{"formula": "Cu3Co2Ni", "sg": "P4/mmm", "xc": "PBE", "density [g/cm^3]": 8.873, "avg. NN distance rNN [Å]": 2.481, "cell length a [Å]": 2.481, "c-axis lattice parameter [Å]": 11.16, "average nearest-neighbor distance at the 14-coordinate Cu site [Å]": 2.671}